Task: estimate the r2SCAN+rVV10 result for Na3Cd2NpSe6 [#12].
Answer: mean Bader basin volume (Na) 9.4 Å³, mean Bader basin volume (Cd) 17.7 Å³, mean Bader basin volume (Np) 19.4 Å³ and mean Bader basin volume (Se) 34.4 Å³

Q: What does r²SCAN give for Li2LaCeS4 [#10]?
A: The field gradient Vzz (La) is 4.27 ×10²¹ V/m², the field gradient's asymmetry (La) is 0.08, the quadrupole coupling size (La) is 21.3 MHz and the highest NQR line (La) is 4.55 MHz.

Task: estimate the r²SCAN result for W2Rh9Ga [#123].
Answer: states at the Fermi level 0.54 per eV per atom

Task: estimate the HSE result for C8H11N5O4 [#2].
Answer: calculated band gap 4.58 eV

Q: What does r²SCAN give for Y3Co2In3 [#38]?
A: The electrons per atom (filled shells, In 5p) is 2.3 and the band centre from the Fermi level (filled shells, In 5p) is -2.25 eV.

Task: estimate the r2SCAN+rVV10 result for RbAuGeSe3 [C2/m].
Answer: hole mass (along b) 0.54 m_e, hole mass (at 9° from a) 1.1 m_e and hole mass (at 9° from the normal to the ab plane) 3.5 m_e

Task: estimate the r2SCAN+U+rVV10 result for MgMnBr6 [#162].
Answer: energy above hull 131 meV/atom and density 4.04 g/cm³

Q: What does r2SCAN shifted to the HSE06 gap give for KNaPuF6 [#163]?
A: The refractive index at 589 nm (across c) is 1.43 and the refractive index at 589 nm (along c) is 1.40.

Q: What does r²SCAN give for Y4HfP5 [#139]?
A: The nearest neighbours (Hf–P) is 2.64 Å and the nearest neighbours (Y–P) is 2.75 Å.

Task: estimate the r²SCAN result for Ca8P5H [I-4].
Answer: nearest neighbours (Ca–P) 2.82 Å and nearest neighbours (Ca–H) 2.88 Å

Q: What does r²SCAN give for LaZn2GaGe [#44]?
A: The wavelength (dip in reflectance) is 520 nm and the reflectance (dip in reflectance) is 54 %.

Q: What does r2SCAN+rVV10 give for Ba4TiAs4 [P-43n]?
A: The elastic constant (C11) is 76.6 GPa, the elastic constant (C12) is 24.5 GPa and the elastic constant (C44) is 15.5 GPa.